Simulation summary

- H-saturated Si₀.₅Ge₀.₅(100)-(2×1) with one H per dimerized surface atom, band of the Si-H stretch of SiH bonded to three Ge (one mode per cell) at the reacting site before the step Si-H* + HfCl4 → Si-HfCl3* + HCl, 1.2 nm² cell: r2SCAN+rVV10 (remark: not checked against measurements; this method's intensities are noisy on Si and Ge, and weak ones by twofold or more; one random arrangement of the alloy) IR intensity per cell with the field normal to the surface 18 km/mol
- bare Ru(0001), reaction HfCl4 → HfCl3* + Cl* at a full inhibitor layer of butanethiol (bound by BuSH → C4H9S* + ½ H2; 5.7 per nm²), less one molecule per cell,, 1.57 nm² cell: r2SCAN+rVV10 dTS(Hf–Cl), reacting atoms 4.36 Å, dTS(Hf–Ru), reacting atoms 3.21 Å, dTS(Cl–Ru), reacting atoms 2.38 Å
- h-boron nitride (P6₃/mmc), C-on-N substitution, at the measured lattice, charge 0, spin 1/2, about D3h symmetry, nucleus: N with 3 B at 1.45 Å, 3.61 Å from the atom with the most spin, mean of 6 alike: r2SCAN on HSE06 geometries e²Qq/h (¹⁴N) -0.01 MHz, net unpaired spin inside the atomic Voronoi polyhedron 0.005 electrons
- gas-phase reaction Hf(nPr)(NMe2)3 → HfH(NMe2)3 + propene: PBE0-D3(BJ) transition-state imaginary wavenumber (magnitude) 295 cm^-1, C-H distance of the breaking bond at the TS 1.801 Å, Hf-C distance of the breaking bond at the TS 2.534 Å, RTS(Hf-H) for bond formation 1.904 Å
- isolated neutral Al–Sn diatomic system, lowest electronic state found, head-on collision, by centre-of-mass energy: scalar-relativistic MP2 (remark: not checked against measurements) minimum internuclear distance at a collision energy of 1000 eV 0.536 Å
- bare NiAl(110), reacted F2 (split into 2 × F (on Al)), coverage 1.08 per nm²: r2SCAN on r2SCAN+rVV10 geometries (remark: other products may be lower) WF after adsorption 4.92 eV
- gaseous MoO2⁻, quartet, anion of: molybdenum dioxide: ωB97M-V//ωB97X-D3(BJ) (remark: the doublet is spin-contaminated, so the true gap may differ much) doublet-state electronic energy with respect to the quartet state 0.41 eV
- As₂Se₃ in non-crystalline form, reaction As-Se + H2O → As-OH + H-Se of one molecule with one As-Se bond, at one 2.52 Å bond picked for a low transition state, with the attacked As bonded to 3 Se, and the leaving Se to 2 As at an angle of 87° to the bond: r2SCAN on r2SCAN+rVV10 geometries (remark: barely checked against measurements; a learned potential made the glass; probably about 0.2 eV too low, to judge by coupled cluster on molecules; includes a lasting rearrangement of the glass) transition-state energy relative to the gas-phase molecule and pristine glass 0.68 eV
- amorphous InGaZnO₄ with 6.9 OH groups/nm², surface Ga atom (bonded to 4 O; 1.7 Å below the adsorbate-free surface's top heavy atom; one of 2 alike) beside the adsorbed product of the step O-H* + O-Mg(C5H5)* → (O)2Mg* + CpH (earlier: MgCp2 binds at O-H and loses Cp as CpH), coverage 0.86 per nm²: r2SCAN+rVV10 (remark: one small patch, and a learned potential made the glass; the surface is metastable, as it has a lower form; the product may have lower forms) d_min(Ga–O) 1.79 Å, maximum Ga–O bond length 2.13 Å
- surface reaction Ta((CH₃)₃CN)(ads) → Ta(ads) + (CH₃)₃CN(ads) on TaSi₂(10-12) (Si termination): rev-vdW-DF2 length of the breaking Ta-N bond in the transition state 2.92 Å, modulus of the imaginary harmonic frequency of the transition structure on a rigid slab 51 cm^-1, net adsorbate charge at the transition state from Bader analysis -0.55 e, zero-point energy correction to the forward activation energy -0.01 eV
- Al₃YN₄ (Cm), F at an interstitial site, an ordered alloy: r2SCAN (remark: the guest may have taken a host atom's site; this charge state isn't settled) d_min(F–Al), q = +3 1.92 Å
- clean Mo(110), surface Mo atom (bonded to 10 Mo, and to C of the adsorbate; level with the adsorbate-free surface's top heavy atom) beside intact adsorbed imidazole, coverage 0.89 per nm²: r2SCAN+rVV10 min. Mo-Mo bond distance 2.68 Å, maximum bond distance r_max(Mo–Mo) 3.33 Å, molybdenum–carbon bond distance to the adsorbate 2.22 Å
- wurtzite AlN (P63mc), Ge on Al's site next to a vacancy of Al, in its lowest form at each charge: DD-r2SCAN (remark: not checked against measurements) (−/2−) charge transition level above the VBM 3.01 eV, pressure coefficient of the (-1/-2) transition level relative to the valence band maximum 11 meV/GPa, pressure derivative of the (-1/-2) level depth below the conduction-band minimum 33 meV/GPa
- Ir₂Mg (P6₃/mmc), r2SCAN structure: LAK + Boltzmann transport with a constant relaxation time (remark: the same calculation in r2SCAN missed its lab check on Hall coefficients for a constant mean free path) low-field ordinary Hall constant at 295 K for a field applied along the a direction (positive if hole-like) 1.98 ×10⁻¹⁰ m³/C, low-field ordinary RH (295 K, H ∥ c) 5.42 ×10⁻¹⁰ m³/C, ordinary ⟨RH⟩ (295 K, B → 0, orientation average) 3.13 ×10⁻¹⁰ m³/C
- gas-phase ion-pair formation e⁻ + Ti(NMe2)2(OH) → Ti(NMe2)2⁺ + OH⁻ + e⁻: PBE0-D3(BJ)//ωB97X-D3(BJ) (remark: not checked against measurements) thermodynamic threshold energy at 0 K 9.25 eV
- tetragonal (P42/nmc) Hf0.5Zr0.5O2 with Ca on 3.12% of the cation sites and compensating vacancies on 1.56% of the O sites, clamped to the polar phase's (111) plane at -1% biaxial strain, in its own lowest orientation, one quasi-random Zr16Hf15CaO63 cell: r2SCAN+rVV10 (remark: the tetragonal cell is distorted, and is tetragonal only on average) average effective coordination number of O 3.4, mean O bond length 2.143 Å
- B3 aluminum phosphide, H at an interstitial site, charge +1, no free-carrier scattering, 1e20 defects/cm³: HSE06 (partly with r2SCAN force constants) + T-matrix and Boltzmann transport (remark: the same calculation in r2SCAN missed its lab check on dopants that give free carriers; the defect's scattering is probably a little low; rough, as an atom is too loosely held to be harmonic) loss of lattice thermal conductivity (LTC) at 300 K 59 %, additional thermal resistivity at 300 K 14 m K/kW
- isolated neutral Co–Hg diatomic system, lowest electronic state found, head-on collision, by centre-of-mass energy: scalar-relativistic ωB97M-V (remark: not checked against measurements) minimum internuclear distance at a collision energy of 1000 eV 0.658 Å, minimum internuclear distance at a collision energy of 3000 eV 0.4812 Å
- Co adatom on Si-terminated fluorite CoSi2(111), ideal cut, lowest-energy termination: r2SCAN (remark: not checked against measurements; a lower form of the defect may exist; this ideal face wouldn't be stable in equilibrium) E_form^eff (T = 300 °C, vs. bulk crystal at exact stoichiometry) 0.55 eV
- Sc replacing Al at the 180° (10-10) DW in wurtzite-phase AlN, the zigzag inversion boundary IDB*, charge 0, one defect per 93 Å² of wall: HSE06 on r2SCAN+rVV10 geometries (remark: not checked against measurements) energy of attraction between the defect and the domain wall (negative if they repel) 0.080 eV, unsigned energy difference of the defect between the two domains 0.000 eV
- Mg2Rh (I4/mmm), r2SCAN structure: r2SCAN Sharvin conductance per unit area through the (001) plane 0.643 ×10¹⁵ S/m², Sharvin conductance per unit area through the (100) plane 0.559 ×10¹⁵ S/m², Sharvin conductance per unit area through the (110) plane 0.493 ×10¹⁵ S/m², Sharvin conductance per unit area through the (101) plane 0.552 ×10¹⁵ S/m², Sharvin conductance per unit area through the (111) plane 0.513 ×10¹⁵ S/m²
- bare TiN(100) facet, reaction H2 → H* + H* (dissociative adsorption), 1.16 nm² cell: rev-vdW-DF2//r2SCAN+rVV10 (remark: not checked against measurements) energy of adsorption before reaction, with negative values for bound states -0.12 eV, ΔE_rxn from the separated reactants to the product 0.72 eV, E_rxn at the most stable site found (product vs. separated reactants) 0.64 eV
- zinc-blende GaP (F-43m), F on P's site, charge +2, F relaxed off the site, no free-carrier scattering, 1e20 defects/cm³: r2SCAN + T-matrix and Boltzmann transport (remark: this method missed its lab check on dopants that give free carriers; the defect's scattering is probably a little low) average phonon-defect scattering rate at 0.5 THz 0.070 ns⁻¹, average phonon-defect scattering rate at 1 THz 1.4 ns⁻¹, average phonon-defect scattering rate at 1.5 THz 12 ns⁻¹, average phonon-defect scattering rate at 2 THz 68 ns⁻¹, average phonon-defect scattering rate at 3 THz 75 ns⁻¹
- O site occupied by Cl in a stack of amorphous SiO₂ between two W(110) contacts with an extra 1.8 O per nm², 2.2 Å from the electrode's outer plane at interface 1, at a site bonded to 1 Si + 2 W, 8.8×10¹³ per cm²: PBEsol (remark: one site in one model; the defect moves or rebonds away from this site) number of electrons the electrode gains from the defect, from Bader analysis -0.11, net Bader charge of the Cl atom -0.56 e
- silicon, substitutional Ge dopant next to a substitutional Zn dopant, charge +1, spin 3/2, about C3v symmetry, nucleus: Si with 4 Si at 2.36 Å, 6.01 Å from the atom with the most spin, mean of 3 alike: HSE06 (remark: the ground state is unsure; probably depends on the cell's size; sensitive to the k-mesh; the isotropic part lacks core polarization) weakest principal silicon-29 hyperfine coupling -1.35 MHz, ²⁹Si hyperfine parameter A2 (principal values ordered by magnitude) -1.36 MHz, ²⁹Si principal hyperfine coupling constant of largest magnitude -6.27 MHz
- polar orthorhombic (Pca21) ZrO2 with In on 6.25% of the cation sites and Nb on 6.25% of the cation sites, stress-free, one quasi-random Zr28In2Nb2O64 cell, uniform polarization reversal with oxygen crossing the cation planes, through Pbcm: r2SCAN+rVV10 mean anion shift relative to the cation sublattice 0.698 Å, anion effective charge Z_eff averaged over its displacement -2.02 e
- Al₂O₃ (amorphous, 7.2 surface F per nm²), surface Al atom (bonded to F and 4 O, and to O of the adsorbate; 1.7 Å below the adsorbate-free surface's top heavy atom) beside intact adsorbed H2O, coverage 0.90 per nm²: PBEsol ΔSCF on r2SCAN+rVV10 geometries (remark: its lab check passed, but had no case like this; one small patch, and a learned potential made the glass; the surface is metastable, as it has a lower form; its calibration, in a metal, may not carry over; a bond of the surface opens) EB(Al 2p3/2) (adsorbate-free surface E_vac = 0, calibrated to one experimental line) 81.61 eV
- amorphous Si3N4 with 4.3 NH2 and 4.3 NH per nm², reaction N-H* + Ru(EtCp)2 → N-Ru(EtCp)* + EtCpH (Ru(EtCp)2 = bis(ethylcyclopentadienyl)ruthenium) at a full inhibitor layer of butylamine (bound by BuNH2 → C4H11N*; 1.7 per nm²), 1.16 nm² cell: r2SCAN+rVV10 (remark: an unconfirmed saddle; one patch of a glass that a learned potential made; the slab has a lower form) Bader net atomic charge of the reacting N at the saddle point -1.55 e, Bader net atomic charge of the reacting H at the saddle point 0.29 e, Bader net atomic charge of the reacting Ru at the saddle point 0.80 e, Bader net atomic charge of the reacting C at the saddle point -0.13 e
- MoO* + * → Mo* + O* on Si-terminated Mo₃Si(110), with * a surface site: RPBE//rev-vdW-DF2 (remark: this method puts whole depositions too far uphill) surface reaction energy ΔE, each adsorbate in its own cell 0.72 eV
- electron-induced loss of a singly charged chlorine cation from gas-phase SiClI₃ leaving neutral SiI₃ and 2 free electrons: ωB97M-V//ωB97X-D3(BJ) (remark: not checked against measurements) thermodynamic threshold energy at 0 K 17.34 eV
- hydroxylated monoclinic ZrO2(-111), with 4.5 bridging OH per nm², tricarbonyl(trimethylenemethane)ruthenium adsorbed, 1.33 nm² cell: r2SCAN+rVV10 Δμz of the cell on adsorption, with z along the outward normal and positive meaning positive end outward 0.19 e Å, ZPE correction to E_ads 0.02 eV, harmonic adsorption entropy at 250 °C and 1 bar -181 J/(mol K)
- phase change Ta₂Cl₁₀ (solid) → Ta₂Cl₁₀ (gas), molecular crystal, space group C2/m, 3 formula units per primitive cell: rev-vdW-DF2 (remark: this method missed its lab check on differences between like compounds) zero-point energy change on sublimation -2.4 kJ/mol